zinc-blende ZnTe, Li$_{i}$ center; DD-RSH-CAM; nearest-neighbour Li–Zn distance, charge state +1: 2.76 Å